DD-PBE0 on HSE06 geometries gives the Ga-Y pair (GaAl–YAl) in wurtzite aluminum nitride [P6₃mc, hexagonal] (charge +1, spin 1/2, about C1 symmetry, nucleus: N with 2 Al at 1.91 to 1.95 Å, 1 Ga at 1.97 Å and 1 Y at 2.20 Å, with the most spin) a ¹⁴N isotropic hyperfine coupling constant of 26.0 MHz, a dipolar hyperfine coupling T of ¹⁴N (A∥ = A_iso + 2T) of 33.0 MHz, a ¹⁴N quadrupole coupling constant e²qQ/h of 4.42 MHz and a local spin population from Voronoi analysis of 0.688 electrons.